{"compound": "HgZn4Se3STe", "space_group": "Pm", "method": "optB88-vdW", "remark": "doubtful: it includes the strain energy of another functional's geometry", "energy of mixing from HgZn4Se4Te and HgZn4S4Te in the R3m structure [meV/atom]": 5.233}